We ran r2SCAN on TiPd5 (Cmmm) and found that its per-atom electron population of the occupied Ti(3d) states is 2.6, its centre of gravity of the occupied Ti 3d states with respect to the Fermi energy is -2.72 eV, its per-atom electron population of the occupied Pd(4d) states is 9.3 and its centre of gravity of the occupied Pd 4d states with respect to the Fermi energy is -2.96 eV.
When Ta₄CTe₅ (C2/m) is calculated with r2SCAN, the per-atom electron population of the occupied Te(5p) states is 4.3 and the centre of gravity of the occupied Te 5p states with respect to the Fermi energy is -3.34 eV.
When Fe₅Rh (Cmmm) is calculated with r2SCAN, the per-atom electron population of the occupied Fe(3d) states is 6.7, the centre of gravity of the occupied Fe 3d states with respect to the Fermi energy is -2.50 eV, the per-atom electron population of the occupied Rh(4d) states is 8.4 and the centre of gravity of the occupied Rh 4d states with respect to the Fermi energy is -3.11 eV.
When Cr₃MnPd₁₂ (P4/mmm) is calculated with r2SCAN, the per-atom electron population of the occupied Cr(3d) states is 4.8, the centre of gravity of the occupied Cr 3d states with respect to the Fermi energy is -1.84 eV, the per-atom electron population of the occupied Mn(3d) states is 5.4, the centre of gravity of the occupied Mn 3d states with respect to the Fermi energy is -3.22 eV, the per-atom electron population of the occupied Pd(4d) states is 9.3 and the centre of gravity of the occupied Pd 4d states with respect to the Fermi energy is -2.77 eV.
We ran r2SCAN on TaNb14In (P4/mmm) and found that its per-atom electron population of the occupied Ta(5d) states is 3.9, its centre of gravity of the occupied Ta 5d states with respect to the Fermi energy is -1.78 eV, its per-atom electron population of the occupied Nb(4d) states is 4.2, its centre of gravity of the occupied Nb 4d states with respect to the Fermi energy is -1.75 eV, its per-atom electron population of the occupied In(5s) states is 1.0 and its centre of gravity of the occupied In 5s states with respect to the Fermi energy is -6.71 eV.
We ran r2SCAN+rVV10 on Fr5AuO2Te (P4/mmm) and found that its per-atom electron population of the occupied Te(5p) states is 5.3 and its occupied Te 5p band center relative to the valence band maximum is -1.25 eV.
When (C₄H₄N₂)(C₆H₂O₄Cl₂) (P-1) is calculated with r2SCAN+rVV10, the per-atom electron population of the occupied N(2p) states is 3.3, the occupied N 2p band center relative to the valence band maximum is -4.58 eV, the per-atom electron population of the occupied Cl(3p) states is 5.0 and the occupied Cl 3p band center relative to the valence band maximum is -3.42 eV.
We ran r2SCAN on Ba₂Au₄Ga₃Bi (P-4m2) and found that its per-atom electron population of the occupied Ga(4p) states is 2.4, its centre of gravity of the occupied Ga 4p states with respect to the Fermi energy is -2.98 eV, its per-atom electron population of the occupied Bi(6s) states is 1.8, its centre of gravity of the occupied Bi 6s states with respect to the Fermi energy is -11.03 eV, its per-atom electron population of the occupied Bi(6p) states is 3.7 and its centre of gravity of the occupied Bi 6p states with respect to the Fermi energy is -2.96 eV.
When Mg₆Ga₁₂Sn (R-3) is calculated with r2SCAN, the per-atom electron population of the occupied Sn(5p) states is 2.7 and the centre of gravity of the occupied Sn 5p states with respect to the Fermi energy is -3.51 eV.
When β-Zr₂N₂S is calculated with r2SCAN, the per-atom electron population of the occupied Zr(4d) states is 2.1, the occupied Zr 4d band center relative to the valence band maximum is -3.73 eV, the per-atom electron population of the occupied N(2p) states is 4.1, the occupied N 2p band center relative to the valence band maximum is -3.21 eV, the per-atom electron population of the occupied S(3p) states is 4.8 and the occupied S 3p band center relative to the valence band maximum is -3.07 eV.
We ran r2SCAN on YPdIn₅ (P4/mmm) and found that its per-atom electron population of the occupied Y(4d) states is 2.4, its centre of gravity of the occupied Y 4d states with respect to the Fermi energy is -2.53 eV, its per-atom electron population of the occupied Pd(4d) states is 9.3, its centre of gravity of the occupied Pd 4d states with respect to the Fermi energy is -3.78 eV, its per-atom electron population of the occupied In(5s) states is 1.1 and its centre of gravity of the occupied In 5s states with respect to the Fermi energy is -5.90 eV.
We ran r2SCAN on Pd₉Ga₂Sb (P4/mmm) and found that its per-atom electron population of the occupied Sb(5s) states is 1.6, its centre of gravity of the occupied Sb 5s states with respect to the Fermi energy is -9.69 eV, its per-atom electron population of the occupied Sb(5p) states is 3.0 and its centre of gravity of the occupied Sb 5p states with respect to the Fermi energy is -4.87 eV.